[r2SCAN+rVV10] Tl2CrZr2Se6 (C2/m): largest on-site spin moment (sphere-integrated) = 3.37 μB
[r2SCAN+rVV10] FeC4PH12Br4 (F-43m): mean Bader charge on iron atoms = 1.34 e, mean Bader charge on carbon atoms = -0.78 e, mean Bader charge on phosphorus atoms = 2.88 e, mean Bader charge on hydrogen atoms = 0.09 e, mean Bader charge on bromine atoms = -0.54 e
[r2SCAN] Ba6O5Se (C2/m): n(Ba 5p) per atom summed over filled states = 6.0, occupied Ba 5p band center relative to the valence band maximum = -11.31 eV, n(O 2p) per atom summed over filled states = 5.4, occupied O 2p band center relative to the valence band maximum = -0.92 eV, n(Se 4p) per atom summed over filled states = 5.5, occupied Se 4p band center relative to the valence band maximum = -0.79 eV
[r2SCAN] BaCaSn3 (Cmcm): smallest tin–tin separation d_min = 2.84 Å, d_NN(Ca–Sn) = 3.23 Å, d_NN(Ba–Sn) = 3.68 Å